Calculated properties

Task: estimate the r²SCAN+rVV10 result for RbTl2GeS3(010) [C2/m, #12].
Answer: surface energy 0.26 J/m2

Q: What does DFT (r2SCAN) give for the (01-18) surface of Zr3NbC4 [R-3m]?
A: The surface energy is 1.58 J/m2.

Q: What does DFT (r2SCAN) give for LiCdSb(331) [F-43m, #216]?
A: The surface energy is 0.43 J/m2.

Q: What does DFT (r2SCAN) give for the (101) surface of Lu4CoGe8 [Pmm2] (no spin)?
A: The surface energy is 1.17 J/m2.